Simulation summary

## clean W(110), reaction [C4H9S]* + Hf(OiPr)4 → OiPr* + [C4H9S]Hf(OiPr)3 (Hf(OiPr)4 = tetraisopropoxohafnium) at a full inhibitor layer of butanethiol (bound by BuSH → C4H9S* + ½ H2; 6.1 per nm²), less one molecule per cell,, 1.48 nm² of surface per supercell
rev-vdW-DF2//r²SCAN+rVV10 results
remark: not checked against measurements; from a constrained structure, not a true saddle; the reference layer relaxed to a lower form
TS energy relative to separated reactants: 6.42 eV
activation barrier from the adsorbed state: 7.06 eV